Calculated properties

Calculations on MgHg2ZnSe4 in I-42m with SevenNet-l3i5 (machine-learned potential) yield a K_0 of 45 GPa.